We ran DFT-r2SCAN on an interstitial C atom at the asymmetrical (3 -4 0)/(2 -11 10) boundary of a Σ75 (52.2°) bicrystal of CsCl-type NiAl (MLFF-screened site, rank 35 out of 108 counting from the most stable, areal solute concentration 0.81 atoms/nm²) (remark: not checked against measurements; may depend on the cell's size) and found that its segregation energy from its most stable site in bulk NiAl (negative if bound) is -1.22 eV.